With DFT-PBEsol, we obtain for Fe5Co3Ni2 (C2/m, monoclinic) a formation energy of 0.02 eV/atom. When AgGaTe2 (I-42d) is measured, the formation enthalpy is -0.3099 eV/atom (298 K, EMF). Calculations on AgGaTe2 (I-42d, tetragonal) with DFT-PBEsol yield a formation energy of -0.24 eV/atom. With PET-MAD-S 1.6 (machine-learned potential), we obtain for Hf3Al2 (P4_2/mnm, tetragonal) a formation energy of -0.38 eV/atom. With DFT-PBEsol, we obtain for K2I3Br (C2/m, monoclinic) a formation energy of -1.14 eV/atom. With r2SCAN+SOC, we obtain for Ba4Sr8Mg3In (I4mm, tetragonal) (remark: doubtful: it includes the strain energy of another functional's geometry) a formation energy of -0.10 eV/atom. With BEEF-vdW, we obtain for Mg4IrRh3 (R-3m, rhombohedral) (remark: doubtful: it includes the strain energy of another functional's geometry) a formation energy of -0.43 eV/atom. With rVV10, we obtain for HfZrVTeSe5 (P1, triclinic) a formation energy of -0.96 eV/atom. With MACE-MPA-0+D3(BJ) (machine-learned potential), we obtain for CaBi2O4 (C2/m, monoclinic) a formation energy of -1.97 eV/atom. Calculations on Sr3ZnTa2O9 (P-3m1, trigonal) with MACE-MPA-0+D3(BJ) (machine-learned potential) yield a formation energy of -3.05 eV/atom. With hybrid DFT (HSE06), we obtain for Sn3SiSe5O3 (C2, monoclinic) (remark: doubtful: it includes the strain energy of another functional's geometry) a formation energy of -0.44 eV/atom. Calculations on Cs3RbPt2Bi4 (Amm2, orthorhombic) with SCAN+rVV10 (remark: doubtful: it includes the strain energy of another functional's geometry) yield a formation energy of -0.44 eV/atom. Calculations on ScRu2Ge2 (I4/mmm) with PET-MAD-S 1.6 (machine-learned potential) yield a formation energy of -0.55 eV/atom.